DFT results

At the rev-vdW-DF2 level, the surface reaction Al(N(CH$_{3}$)$_{2}$)3(ads) + CuCl(ads) → Al(N(CH$_{3}$)$_{2}$)3Cl(ads) + Cu(ads) on θ-CuAl$_{2}$(001) with Al termination (remark: this method puts whole depositions too far uphill; the surface itself rearranges) shows a Δ$_{r}$E for separately adsorbed species of -0.33 eV.
At the RPBE ΔSCF on r2SCAN+rVV10 geometries level, a surface Ir atom (bonded to 9 Ir, and to Br of the adsorbate; 1.2 Å below the adsorbate-free surface's top heavy atom; one of 2 alike) beside reacted Br2 (split into 2 × Br (on Ir)) on Ir(111)-(2×2) with 0.25 ML of O in fcc sites (coverage 0.98 per nm²) (remark: other products may be lower) shows a BE(Ir 4f7/2) relative to the Fermi edge with single-line experimental calibration of 60.54 eV and an E$_{B}$(Ir 4f7/2) − E$_{B}$(substrate Ir 4f7/2) of -0.27 eV.
According to rev-vdW-DF2, BBr/Mo(110) has a shortest adsorbate-to-substrate B–Mo bond distance of 2.10 Å, a shortest adsorbate-to-substrate Br–Mo bond distance of 2.83 Å and a r(B–Br) within the adsorbate of 1.99 Å.
According to r2SCAN ΔSCF, an O atom (of a hydroxyl; neighbours Zn at 1.97 Å (which has 4 O), Zn at 2.05 Å (4 O), In at 2.22 Å (5 O); H at 0.984 Å; 0.98 Å from the defect) at an O vacancy holding two H (charge +2; as one H on metal and a hydroxyl; the missing O was bonded to 3 Ga; nearest metals Ga at 1.6 Å, Ga at 2.1 Å, Ga at 2.7 Å, Ga at 2.9 Å and In at 3.4 Å) in InGaZnO$_{4}$ (amorphous, quench rate = 3 K/ps) (remark: a learned potential made the glass; includes a lasting rearrangement of the glass; without the cell's charged background, about 0.2 eV higher per unit of positive charge) has an O 1s core-level shift (CLS) from the mean O binding energy in the pristine film of 1.27 eV.
According to harmonic transition-state theory on r2SCAN+rVV10//rev-vdW-DF2, the surface reaction CH$_{3}$N(CH$_{3}$)CH$_{2}$CH$_{2}$NCH$_{3}$_ads → CH$_{3}$N(CH$_{3}$)CH$_{2}$CHNCH$_{3}$_ads + H_ads on NiSi(111), Ni/Si termination (remark: the same calculation in rev-vdW-DF2 missed its lab check on barriers) has a log10 of the forward rate constant in s⁻¹ at 200 °C of 2.1, a log10 of the forward rate constant in s⁻¹ at 300 °C of 4.0, a log10 of the forward rate constant in s⁻¹ at 400 °C of 5.4 and a log10 of the reverse reaction rate per site in s⁻¹ at unit coverages and 300 °C of -1.7.
According to ωB97M-V//r2SCAN+rVV10, the reaction Ni(hfac)* + Cl* + Hhfac(g) → Ni(hfac)2* + HCl(g) at a top Ni atom (originally bonded to 5 Cl) on NiCl$_{2}$ surface with (10$\bar{1}$4) orientation (1.44 nm² cell) (remark: not checked against measurements; crowded by its periodic images) has a reaction energy of ligand uptake of 0.02 eV.
According to r²SCAN, layered hexagonal Al$_{0.67}$Sc$_{0.33}$N alloyed with Ga (8.33% of the cation sublattice), flat layers imposed (clamped to the wurtzite phase's (0001) plane at -1% biaxial strain, one quasi-random Al28Sc16Ga4N48 cell) (remark: not checked against measurements) has a cell length a of 3.236 Å and a c of 4.602 Å.
According to r2SCAN-D4//ωB97X-D3(BJ), the gas-phase ion-pair formation e⁻ + SiMe3(NCO) → SiMe2(NCO)⁺ + CH3⁻ + e⁻ (remark: not checked against measurements) has an E$_{th}$ (thermochemical, 0 K) of 10.39 eV.